formula; space group; system; functional; remark; result
wurtzite GaN; P63mc; Cd on Ga's site next to Cd on Ga's site, net spin 2 μB at charge 0 and 1 μB at charge -1; DD-r2SCAN + one-dimensional multiphonon theory with HSE06 coupling; "from an extrapolated curve; near or past the s-wave limit, so it only shows fast capture; such values missed their lab check badly, and real capture can be far faster"; direct nonradiative multiphonon hole capture cross section at T = 300 K, initial charge state -1 1.7e-13 cm²
Ta(NMe2)5 adsorbed on Ge(100)-(2×1), with one H on each dimer atom; -; coverage 0.78 per nm², reacted: TaC10H31N5 (with H from the surface, on Ge); HSE06-D3//r2SCAN+rVV10; "not checked against measurements; other products may be lower"; reactive chemisorption energy, gas-phase reference (negative = exothermic) -1.42 eV
ordered AlSb0.5As0.5; P-4m2; S substitutional on Sb, ordered alloy, elemental reference states for all atomic chemical potentials; r2SCAN+rVV10 with HSE06 band edges; not checked against measurements; "defect formation enthalpy with the Fermi energy at midgap -1.20 eV; ground-state defect charge for EF − EV = Eg/2 1 e"
manganese diffusion along the Σ=5 (001) twist boundary of face-centred cubic Cu; -; -; RPBE; "the same calculation in r2SCAN missed its lab check; may depend on the cell's width"; "diffusion activation energy along [-130], including any defect formation 0.84 eV; activation energy difference relative to bulk diffusion, along the easiest direction -0.85 eV; segregation-corrected activation energy difference, Qgb + E_seg − Q_bulk (easiest direction) -0.99 eV"
SiO2(101) (α-cristobalite, 4.9 single silanols/nm²); -; band of the O-H stretch of OH bonded to Si (one mode per cell) at the reacting site after the step Al-O-H* + HfCl4 → Al-O-HfCl3* + HCl (earlier: AlMe3 monomer binds at O-H and loses Me as CH4, then H2O replaces the grafted group's Me with OH, releasing CH4 (twice)), cell area 1.6 nm²; r2SCAN+rVV10; "not checked against measurements; the product may have lower forms"; infrared band strength per cell for out-of-plane polarisation 10 km/mol
supported 2-atom Nb cluster on adsorbate-free C54-TiSi2(001); -; lowest-energy configuration found, surface reaction allowed; RPBE; "the same calculation in r2SCAN+rVV10 missed its lab check; may include a change of the surface itself; it reacts with the surface, and a lower structure may well be missing; the thin slab distorts; the surface is metastable, as it has a lower form"; "−E_form per atom of the adsorbed cluster, relative to isolated adatoms (positive = stable) -1.65 eV; excess energy per atom relative to the bulk metal 0.18 eV; mean adsorption energy per atom relative to free atoms (positive = exothermic) 6.21 eV"
amorphous In-Ga-Zn oxide (In:Ga:Zn = 1:3:2); -; "H atom (neighbours Ga at 1.58 Å (which has 4 O), Zn at 2.08 Å (4 O); nearest O at 2.70 and 2.70 Å) at an O vacancy with one H 3.6 Å away (charge -1; as H on metal; the missing O was bonded to 1 Ga and 3 Zn; the metals nearest to the vacant site are Zn at 1.2 Å, Ga at 1.6 Å, Zn at 2.4 Å, Ga at 3.0 Å and Ga at 3.5 Å)"; DFT-r2SCAN; "such values missed their lab check, which had only other elements; a learned potential made the glass; metals trap two of the electrons, and in HSE06 such forms are almost never as stable as charge +1"; "C_Q(²H) 0.077 MHz; ηQ 0.09"
cubic scandia; Ia-3; complex of a H interstitial defect and a Mg substitutional on Sc, lowest-energy configuration for each charge state; DFT-HSE06; not checked against measurements; "hydrostatic strain-induced shift in formation energy for charge state q = 0 at ΔV/V = -1.5% -2 meV; hydrostatic strain-induced shift in formation energy for charge state q = 0 at ΔV/V = +1.5% -3 meV; change in defect formation energy at -2% biaxial strain in the (001) plane, most favorable orientation, charge state 0 -102 meV; change in defect formation energy at +2% biaxial strain in the (001) plane, most favorable orientation, charge state 0 -65 meV; formation energy at -1% strain under [110] uniaxial stress relative to the unstrained crystal, charge state 0, energetically most favourable orientation -38 meV; formation energy at +1% strain under [110] uniaxial stress relative to the unstrained crystal, charge state 0, energetically most favourable orientation -19 meV"
sinoite (disilicon dinitride oxide); -; complex of a B substitutional on Si and an Al substitutional on Si, lowest-energy configuration for each charge state; DD-r2SCAN; not checked against measurements; "relaxation volume at charge -1, Fermi level at the top of the valence band -0.2 Å3; relaxation volume ΔV_rel of the -1 charge state, Fermi energy at the conduction band edge -10.4 Å3"
niobium; Im-3m; copper replacing niobium at the pure screw (1/2)⟨111⟩ dislocation, dislocation with b = 1/2⟨111⟩ lying along ⟨111⟩, defect–image distance 8.5 Å along the line; DFT-PBEsol; the same calculation in r2SCAN missed its lab check in other metals; segregation energy to the dislocation, sign chosen so that positive means attraction 0.09 eV
cubic diamond (carbon); -; complex of interstitial C and a substitutional S impurity, charge +1, spin 1/2, about C1 symmetry, nucleus: C with 4 C at 1.51 to 1.56 Å, 2.26 Å from the atom with the most spin; PBEsol on HSE06 geometries; -; "isotropic HFCC for ¹³C 35.9 MHz; dipolar part of the ¹³C hyperfine interaction, (A∥ − A_iso)/2 3.51 MHz; Voronoi atomic spin population ρ 0.032 electrons"
monoclinic zirconium dioxide; P21/c; complex of an Y substitutional on Zr and an Al substitutional on Zr, charge -1, spin 1/2, about C1 symmetry, nucleus: O with 1 Al at 1.89 Å, 1 Zr at 2.17 Å and 1 Y at 2.57 Å, with the most spin; DD-PBE0 on HSE06 geometries; this charge is never the stable one; "a_iso(¹⁷O) -52.6 MHz; anisotropic part b of the ¹⁷O hyperfine interaction (A∥ = a_iso + 2b) -87.2 MHz; electric quadrupole interaction constant eQV_zz/h of O-17 -9.35 MHz; Voronoi atomic spin population ρ 0.558 electrons"
Ga-Zn-O in the amorphous phase (Ga:Zn at. ratio 5:1); -; "Zn atom (bonded to 4 O; 2.42 Å from the defect) at an O vacancy holding one H (charge +1; as H on metal; the missing O was bonded to 2 Ga and 1 Zn; nearest metals Ga at 1.8 Å, Ga at 2.2 Å, Zn at 2.4 Å, Ga at 2.9 Å and Ga at 3.1 Å)"; HSE06 on r2SCAN geometries; "such values missed their lab check; a learned potential made the glass"; ⁶⁷Zn quadrupolar coupling constant C_Q 40.2 MHz
In-Zn-O in the amorphous phase (In:Zn at. ratio 1:2); -; "Zn atom (bonded to 5 O; 3.60 Å from the defect) at interstitial H (charge +1; as a hydroxyl; nearest metals Zn at 2.5 Å, Zn at 2.5 Å, Zn at 2.7 Å, Zn at 2.7 Å and In at 2.8 Å)"; HSE06 on r2SCAN geometries; "such values missed their lab check; a learned potential made the glass"; ⁶⁷Zn quadrupolar coupling constant C_Q -13.7 MHz
gas-phase protolysis Ni(Me-amd)2 + N2H4 → Ni(Me-amd)(NH2NH) + HMe-amd; -; HMe-amd: N,N'-dimethylacetamidine, Me-amd: N,N'-dimethylacetamidinate; PW6B95-D3(BJ)//ωB97X-D3(BJ); the same calculation in ωB97M-V missed its lab check on transition metals' reaction enthalpies; enthalpy of reaction at 298 K 36.7 kJ/mol
Cu2O; Pn-3m; Mg on Cu's site next to a vacancy of Cu, charge 0; DFT-r2SCAN; -; "average Bader charge of 4 O atoms 2.0 Å from the defect center -1.20 e; average Bader charge of 4 Cu atoms 2.8 Å from the defect center 0.51 e; average Bader charge of 3 Cu atoms 3.2 Å from the defect center 0.54 e; average Bader charge of 4 Cu atoms 3.7 Å from the defect center 0.55 e"
ferroelectric strontium bismuth tantalate; -; Mg interstitial defect; DFT-HSE06; "a lower state may be missing; the host's gap is unsure; this method missed its lab check"; "(2+/0) defect level above the top of the valence band 3.61 eV; (2+/0) defect level below the bottom of the conduction band 0.15 eV"
2H-aluminum nitride; -; complex of the N vacancy and an Y substitutional on Al, charge +2, spin 1/2, about Cs symmetry, nucleus: Y with 4 N at 2.14 to 2.83 Å, part of the defect, 3.16 Å from the atom with the most spin; r2SCAN on HSE06 geometries; the isotropic part lacks core polarization; "isotropic HFCC of ⁸⁹Y -101 MHz; anisotropic ⁸⁹Y hyperfine parameter b (A∥ = a + 2b) -13.0 MHz"
O at the Σ11 (113)[1-10] symmetric tilt grain boundary in fcc Al; -; at interstitial sites, 7.56 atoms nm⁻² of solute; LAK + Landauer transport; "the same calculation in r2SCAN missed its lab check on pure metals' clean boundaries; may not be converged"; "added area-specific resistance vs. the undoped boundary 0.425 fΩ m²; Sharvin-corrected specific resistance 0.786 fΩ m²; mean electron reflection probability 52.5 %; Landauer–Büttiker conductance per unit area 0.6679 ×10¹⁵ S/m²"
the first transition state in the aqueous cleavage of the Si-C bond of Si(OH)3-CF3 (a cluster model of a low-k film, as made or after a plasma) by HF; -; "3 further explicit waters, etchant at 1 mol/L, associative path; at this point: Si-F forms and 2 H transfers"; B3LYP-D4/C-PCM; -; "Si–C distance to the leaving group 1.937 Å; modulus of the imaginary frequency ωi 169 cm-1; silicon–fluorine separation along the forming bond 2.383 Å; forming bond–leaving group bond angle 179 deg"
bilayer of BiTeCl (Te-Bi-Cl from the bottom) in AbC AbC stacking; -; stacking listed bottom to top, anions in uppercase; DFT (LDA); not checked against measurements; "Ev vs. top-surface vacuum level -6.925 eV; CBM energy referenced to the top-surface vacuum level -5.903 eV"
In-Ga-O in the amorphous phase (In:Ga at. ratio 1:5); -; O atom (bonded to 3 Ga at 1.83 to 1.95 Å) (the 3rd highest in coupling of 3 such), defect-free, melt-quenched sample 7; HSE06 on r2SCAN geometries; "such values missed their lab check; a learned potential made the glass"; oxygen-17 quadrupolar coupling C_Q 4.74 MHz
amorphous TiO2; -; reaction Ti-O + HCl → Ti-Cl + H-O of one molecule with one Ti-O bond, at one 2.02 Å bond picked as typical, with the attacked Ti bonded to 6 O, and the leaving O to 3 Ti at angles of 101° and 138° to the bond; PBE0-D3(BJ) on r2SCAN+rVV10 geometries; "the same calculation in r2SCAN+rVV10 missed its lab check on reaction energies; a learned potential made the glass; other bonds change too; the search is unsure in glasses with a metal; the molecule splits at another bond first; the attacked bond doesn't fully break"; energy of reaction from the separated gas molecule and glass, negative when energetically favored 1.05 eV
Co(Me-amd)2 adsorbed on Co/Si-terminated CoSi2(110); -; Me-amd: N,N'-dimethylacetamidinate; detailed balance with unit sticking on r2SCAN+rVV10//rev-vdW-DF2; "the same calculation in rev-vdW-DF2 missed its lab check on binding energies; may be bound too weakly, as this method favours another spin"; "base-10 logarithm of the desorption rate constant in s⁻¹ at 200 °C -14.6; base-10 logarithm of the desorption rate constant in s⁻¹ at 300 °C -7.7; base-10 logarithm of the desorption rate constant in s⁻¹ at 400 °C -2.9"